Computed values

DFT-r2SCAN predicts that Sn2MnLu (Pbam, orthorhombic) has an E_f of -0.4 eV atom⁻¹.
DFT-r2SCAN predicts that CoMoTi4 (P3m1, trigonal) has an E_f of -0.1 eV atom⁻¹.
r²SCAN+rVV10 gives Au3K2RbP2 (R-3m, rhombohedral) an E_f of -0.6 eV atom⁻¹.
DFT-r2SCAN gives TaVO5 (Pnma) an E_f of -2.8 eV atom⁻¹.